Calculated properties

Formula; Symmetry; Method; Result
K3Hg11; Immm; r2SCAN meta-GGA; bulk modulus 17 GPa
V2CrCo3Ga2; Pn-3m; r2SCAN meta-GGA; "site moments (V) 0.41 μB; site moments (Cr) -2.06 μB; site moments (Co) 0.90 μB"